{"compound": "wurtzite aluminum nitride", "space_group": "P6₃mc", "system": "pair made of O incorporated on the N sublattice and Ge incorporated on the Al sublattice, charge state -2, Cs symmetry", "method": "HSE06 at r2SCAN's lattice", "mean O–Al distance over 3 neighbors of the defect O atom in a 72-site cell with one k-point [angstrom]": 1.804}